Simulation summary

According to HSE06, orthorhombic NbTaCo in Imma, no. 74 (remark: doubtful: a missing or small moment may come from starting with too little spin, or none) has a density of states within about 0.2 eV of the Fermi level of 0.628 states/eV per atom.
According to r2SCAN+D3(BJ)-ATM, hexagonal SrCuGe in P6_3/mmc, no. 194 (+0.8% biaxial strain in the (11-20) plane) has a volume of 23 Å³ per atom.